Calculated properties

antipolar orthorhombic (Pbca) HfO2 with Y on 9.38% of the cation sites and V on 9.38% of the cation sites, stress-free, one quasi-random Hf26Y3V3O64 cell
functional: r2SCAN+rVV10
remark: not checked against measurements
energy relative to the polar Pca21 phase: 9.9 meV per formula unit

AlN2Ti (No. 141), C_i diffusion, C on the N site with that N atom displaced, fastest direction, in the (001) plane, 1 bar each of CH4 and H2, dilute limit, no compound formation
functional: PBEsol + harmonic transition-state theory on rescaled r2SCAN geometries and vibrations
remark: not checked against measurements
log10 of the permeability in atoms/(m s) (100 °C): -77.7
log10 of the permeability in atoms/(m s) (400 °C): -30.9
log10 of the permeability in atoms/(m s) (800 °C): -9.0

zinc-blende GaP (F-43m), As on Ga's site, net spin 0 μB at charge 0 and 1 μB at charge -1
functional: DD-r2SCAN + one-dimensional multiphonon theory with HSE06 coupling
remark: the carrier changes its orbital on the way; such values missed their lab check badly, and real capture can be far faster
direct multiphonon capture cross-section at 300 K (electron capture at charge 0): 5.9e-15 cm²

amorphous Ga-Zn oxide (Ga:Zn = 1:1), O atom (bonded to 3 Ga; 3.54 Å from the defect) at an O vacancy (charge +2; the missing O was bonded to 2 Ga and 1 Zn; nearest metals Ga at 1.8 Å, Zn at 2.5 Å, Ga at 2.6 Å, Ga at 2.7 Å and Ga at 3.4 Å)
functional: HSE06 on r2SCAN geometries
remark: such values missed their lab check; a learned potential made the glass; includes a lasting rearrangement of the glass
quadrupole coupling C_Q of ¹⁷O: 5.32 MHz

clean θ-TaN(0001) slab terminated in Ta, ordered monolayer of the phosphonic acid C18H39O3P (R-PO(OH)2 → RPO3H* + ½ H2, R = octadecyl), grafting density 3.36 molecules/nm², 1 per simulation cell
functional: rev-vdW-DF2
remark: this kind of calculation missed its lab check; such tilts were far too large; a packing that reacted further is lower, so the layer may not last
tilt of the tails from the surface normal: 53 degrees

a-SiO2 with OH coverage of 4.1 nm⁻², Cl atom (in Cl3Ta; bonded to Ta; accepting an H bond from O; Cl-Ta 2.37 Å) of the adsorbed product of the step O-H* + O-TaCl4* → (O)2TaCl3* + HCl (earlier: TaCl5 binds at O-H and loses Cl as HCl), adsorbed at an areal density of 0.69/nm²
functional: HSE06 ΔSCF on r2SCAN+rVV10 geometries
remark: not checked against measurements; one small patch, and a learned potential made the glass; the surface is metastable, as it has a lower form; the product may have lower forms
core-level Cl 2p3/2 binding-energy shift (relative to Cl bonded to Ta in gaseous TaCl5, a mean over 5 such atoms): -1.09 eV

diamond cubic Si (Fd-3m), Se on Si's site next to Te on Si's site, in its lowest form at each charge
functional: HSE06
change in formation energy at a hydrostatic volume change of -1.5% (charge +2, Fermi level at the valence band top): 169 meV
change in formation energy at a hydrostatic volume change of +1.5% (charge +2, Fermi level at the valence band top): -166 meV
change in formation energy at -2% biaxial strain in the (001) plane in the most favourable orientation (charge +2, Fermi level at the valence band top): 446 meV
change in formation energy at +2% biaxial strain in the (001) plane in the most favourable orientation (charge +2, Fermi level at the valence band top): 32 meV
change in formation energy at -1% strain under uniaxial stress along [110] in the most favourable orientation (charge +2, Fermi level at the valence band top): 172 meV
change in formation energy at +1% strain under uniaxial stress along [110] in the most favourable orientation (charge +2, Fermi level at the valence band top): -29 meV

β-Ga2O3, Zn-Cl pair (Zn_Ga–Cl_O), charge-state-specific ground-state geometry
functional: DD-r2SCAN
remark: not checked against measurements
lowest principal value of the elastic dipole (positive if it expands the crystal) (charge 0): 11.4 eV
middle principal value of the elastic dipole (positive if it expands the crystal) (charge 0): 14.5 eV
highest principal value of the elastic dipole (positive if it expands the crystal) (charge 0): 15.4 eV

zinc-blende InP, Si-Mg pair (Si_In–Mg_In), charge 0, atom: P with 1 Si at 2.27 Å, 1 Mg at 2.58 Å and 2 In at 2.60 Å, 2.3 Å from the defect
functional: PBEsol ΔSCF on r2SCAN geometries
remark: such values missed their lab check, which had only other elements; one k-point can split like atoms by about 0.3 eV
core-level P 2p binding-energy shift (relative to the perfect crystal): 0.12 eV

amorphous oxide with a metal composition of In:Ga:Zn = 1:2:1, O atom (bonded to 2 In and 1 Ga; 3.60 Å from the defect) at an O vacancy holding one H (charge -1; as H on metal; the missing O was bonded to 2 In and 1 Ga; nearest metals Zn at 1.6 Å, Ga at 1.7 Å, In at 2.3 Å, In at 2.5 Å and In at 3.7 Å)
functional: HSE06 on r2SCAN geometries
remark: such values missed their lab check; a learned potential made the glass; metals trap two of the electrons, and in HSE06 such forms are almost never as stable as charge +1
quadrupole coupling C_Q of ¹⁷O: 5.67 MHz

polar orthorhombic (Pca21) Hf0.5Zr0.5O2 with Zn on 3.12% of the cation sites and compensating vacancies on 1.56% of the O sites, (001) film, 0% biaxial strain, Zr16Hf15ZnO63 SQS cell, homogeneous polarization switching via Pbcm with O crossing the cation planes
functional: HSE06 on r2SCAN+rVV10 geometries
theoretical band gap (at the transition state): 4.91 eV

gaseous Si(OMe)3(acac)⁻, doublet, anion of: (acetylacetonato)trimethoxysilane
functional: ωB97X-D3(BJ)
zero-point energy: 6.565 eV

Ge(001) 2×1 surface without co-adsorbates, reaction PHC(CH3)3* → PC(CH3)3* + H* (decomposition of an adsorbed fragment; the group's H moves to a surface Ge atom that is bonded to its site, and its P atom bonds to a surface Ge atom that is bonded to its site) at neighbouring atoms of two dimers in one row (Ge-PHC(CH3)3 and Ge-H), lateral cell area of 2.56 nm²
functional: r2SCAN+rVV10
remark: not checked against measurements
reaction energy: 0.11 eV
reaction energy (to the product, at the best site found): -0.04 eV

H-occupied O vacancy in amorphous Sn-Zn oxide with Sn:Zn = 1:2, q = -1, H bound to 3 Zn at 1.64/1.73/2.01 Å, closest H···O contact 2.45 Å
functional: r2SCAN
remark: a learned potential made the glass; this method's wavenumbers just missed their lab check
highest harmonic wavenumber of H: 1558 cm-1
Bader charge of H: -0.44 e

gas-phase dissociation Pt(OH)(dmap)⁻ → Pt(dmap)⁻ (rearranged) + OH, dmap: 1-dimethylamino-2-propoxo
functional: ωB97M-V//ωB97X-D3(BJ)
remark: not checked against measurements
dissociation energy at 0 K: 3.87 eV

As2Se3 with an amorphous structure, one triplet O2 molecule, most favorable site in one cell, center to nearest glass atom 2.8 Å before insertion, shortest contact after insertion 3.00 Å for O–As
functional: PBE0-D3(BJ) on r2SCAN+rVV10 geometries
remark: not checked against measurements; a learned potential made the glass; the search can miss sites where the gas takes an electron or reacts
solution energy (from the free gas, negative if bound): -0.05 eV

amorphous In-Zn oxide (In:Zn = 1:3), O atom (bonded to 3 In; to 3 In and 1 Zn without the defect; 3.95 Å from the defect) at interstitial H (charge -1; as a hydroxyl; nearest metals Zn at 2.3 Å, Zn at 2.4 Å, Zn at 2.4 Å, In at 2.7 Å and Zn at 2.8 Å)
functional: r2SCAN
remark: not checked against measurements; a learned potential made the glass; it may ionize in a larger cell; metals trap two of the electrons, and in HSE06 such forms are almost never as stable as charge +1; includes a lasting rearrangement of the glass; without the cell's charged background, about 0.2 eV higher per unit of positive charge; with the core hole its sign may differ
initial-state O 1s binding-energy shift (relative to its element's mean in the defect-free film): -0.75 eV
initial-state O 1s binding-energy shift (relative to the same atom without the defect): -0.87 eV

transition state for the gas-phase protolysis reaction RuF5 + HI → RuF4I + HF, spin quartet
functional: ωB97X-D3(BJ)
magnitude of the imaginary frequency: 887 cm-1
total Hirshfeld charge on the first reactant's atoms: -0.22 e
net spin population on the first reactant's atoms: 3.00

underdense amorphous InGaZnO4 of density 5.24 g/cm³, O atom (bonded to 3 In and 1 Zn; to 2 In and 2 Zn without the defect; 2.54 Å from the defect) at an O vacancy with one H 4.2 Å away (charge -1; as H on metal; the missing O was bonded to 2 In and 1 Zn; the metals nearest to the vacant site are In at 1.6 Å, In at 1.8 Å, Zn at 2.2 Å, Zn at 2.6 Å and In at 3.4 Å)
functional: HSE06 on r2SCAN geometries
remark: such values missed their lab check; a learned potential made the glass; metals trap two of the electrons, and in HSE06 such forms are almost never as stable as charge +1
quadrupole coupling C_Q of ¹⁷O: 1.91 MHz

reaction H2* + I* → HI* + H* on Al-terminated Al3Ti(110) precovered with 6.4 I per nm², lateral cell area: 1.4 nm²
functional: harmonic transition-state theory on RPBE//rev-vdW-DF2
remark: the layer has a lower arrangement that the search missed; the surface itself rearranges; may be too fast, as any rise to the separated fragments isn't counted; a reactant or product has no intact minimum
log10 of the backward rate constant in s⁻¹ (300 °C, per site at unit coverages): 1.8

clean Mo(110) surface, C atom (bonded to O and Co, and to 3 Mo of the surface; one of 4 alike) of intact adsorbed dicobalt hexacarbonyl tert-butylacetylene, adsorbed at an areal density of 0.65/nm²
functional: PBEsol ΔSCF on r2SCAN+rVV10 geometries
remark: not checked against measurements; partly dissociated, with a bond stretched by over 18%
core-level C 1s binding-energy shift (relative to C bonded to O and Co in gaseous CCTBA, a mean over 6 such atoms, after adding the adsorbate-free surface's work function): -3.62 eV

Al3Ru2 (No. 139), F randomly substituted for Ru, 15% of Ru sites, equivalent to 6.0 per 100 total lattice sites
functional: PBEsol
remark: many defects may have changed form on relaxing; not fully relaxed
typical distance from F to the nearest F: 2.84 Å
typical distance from F to the nearest Ru: 3.31 Å
typical distance from F to the nearest Al: 1.87 Å
typical distance from Ru to the nearest Ru: 3.02 Å
typical distance from Ru to the nearest Al: 2.47 Å
typical distance from Al to the nearest Al: 2.68 Å

Ru(0001) with a (2×2) O adlayer at quarter-monolayer coverage in hcp hollows, band of the symmetric N-C stretch of CH3 bonded to N (one mode per cell) at the reacting site after the step SiMe3(NMe2) → SiMe3* + NMe2*, A_cell = 1.0 nm²
functional: r2SCAN+rVV10
remark: not checked against measurements; the product may have lower forms
infrared intensity (per cell, field normal to the surface): 8.2 km/mol

amorphous In-Ga-O with In:Ga = 3:1, O atom (bonded to 2 In and 1 Ga; 2.87 Å from the defect) at an O vacancy holding two H (charge +2; as one H on metal and a hydroxyl; the missing O was bonded to 3 In and 1 Ga; nearest metals Ga at 2.0 Å, In at 2.1 Å, In at 2.2 Å, In at 2.4 Å and In at 3.6 Å)
functional: r2SCAN
remark: such values missed their lab check; a learned potential made the glass
quadrupole coupling C_Q of ¹⁷O: 6.34 MHz
field-gradient asymmetry η: 0.42